{"formula": "InGaZnO₄ (amorphous, quench rate = 270 K/ps)", "case": "Zn atom (bonded to 4 O; 3.58 Å from the defect) at an O vacancy (charge 0; the missing O was bonded to 1 In and 2 Zn; nearest metals Zn at 1.7 Å, Zn at 1.7 Å, In at 2.5 Å, Ga at 3.6 Å and Zn at 3.6 Å)", "xc": "r2SCAN meta-GGA", "remark": "such values missed their lab check; a learned potential made the glass", "C_Q(⁶⁷Zn) [MHz]": 24.0, "asymmetry parameter of the nuclear quadrupole interaction": 0.50}